dibromogermane [C2/c] / r2SCAN+D3(BJ)-ATM / mean atomic volume: 23 Å^3/atom